Simulation summary

[r2SCAN molecular dynamics] F-modified Al(100) (18.9 F nm⁻² added to the bare surface), recoil ejection of F from the surface, PKA: F with 1 F–Al bond to the surface, depth from topmost atom: 0.01 Å, direction: outward normal, cell: 1.27 nm², temperature: 0 K (remark: not checked against measurements): outward kinetic energy left to the F once it has escaped (estimated after a recoil of 9.075 eV) = 0.20 eV, outward kinetic energy left to the F once it has escaped (estimated after a recoil of 10.41 eV) = 1.95 eV
[r2SCAN molecular dynamics] reconstructed variant of F-bearing amorphous HfO2, recoil ejection of F from the surface, PKA: outermost F with 1 F–Hf bond to the surface, direction: outward normal, cell: 1.19 nm², temperature: 0 K (remark: not checked against measurements; the fragment may still share charge with the slab where its flight was stopped; a learned potential made the glass): outward kinetic energy left to the F once it has escaped (estimated after a recoil of 7.929 eV) = 0.10 eV